DFT results

Crystal & Space group & Case & Method & Remark & Result \\
\hline
trigonal Ti$_2$Se$_3$Te & P-3m1 & on the lattice of Hf2Se3Te & PBE+D3(BJ) & doubtful & density of states within about 0.4 eV of the Fermi level 0.419 states/eV per atom \\
trigonal GaB$_5$N$_5$P & P3m1 & - & GFN1-xTB (tight binding) & - & density of states within about 0.4 eV of the Fermi level 0.119 states/eV per atom \\
trigonal Sb$_8$Se$_3$Te & P3m1 & on the lattice of Bi8Se3Te & r2SCAN+D3(BJ) & doubtful & density of states within about 0.4 eV of the Fermi level 0.447 states/eV per atom \\
cubic Ta$_3$Ni$_2$Si & Fd-3m & - & DFT (PBEsol) & doubtful: the average over energy may be far from the value at the Fermi level itself, and can even change the other way & density of states within about 0.4 eV of the Fermi level 0.835 states/eV per atom \\
monoclinic HfNbTi$_2$O$_8$ & P2 & - & DFT (PBEsol) & doubtful & density of states within about 0.4 eV of the Fermi level 0.324 states/eV per atom; spin polarisation near the Fermi level 32.92 % \\
tetragonal Fe$_2$PtCo$_9$ & P4/mmm & - & DFT-LDA & doubtful & density of states within about 0.4 eV of the Fermi level 1.491 states/eV per atom; spin polarisation near the Fermi level -13.46 %; largest spin moment on one atom 2.098 μB \\
monoclinic Zr$_3$Nb$_3$CN$_5$ & Cm & on the lattice of Ta3Nb3CN5 & DFT (PBE) & - & density of states within about 0.4 eV of the Fermi level 0.359 states/eV per atom \\
cubic CuRh$_2$Se$_4$ & Fd-3m & at 5 GPa & r2SCAN meta-GGA & - & density of states within about 0.4 eV of the Fermi level 0.424 states/eV per atom \\
trigonal Sn$_6$C$_5$Ge & P3m1 & - & r2SCAN+rVV10 & - & density of states within about 0.4 eV of the Fermi level 0.165 states/eV per atom \\
trigonal In$_3$Al$_3$N$_2$As$_4$ & P3m1 & - & DFT (PBEsol) & - & density of states within about 0.4 eV of the Fermi level 0.117 states/eV per atom \\
Pu2C3-type yttrium sesquicarbide & - & +1.5% biaxial strain in the (001) plane & r2SCAN meta-GGA & - & density of states within about 0.4 eV of the Fermi level 0.334 states/eV per atom; energy relative to the unstrained cell 5.277 meV/atom; mean in-plane stress, positive in tension 3.991 GPa \\
orthorhombic ReMo$_3$Se$_8$ & Imm2 & - & DFT-LDA & - & density of states within about 0.4 eV of the Fermi level 0.249 states/eV per atom \\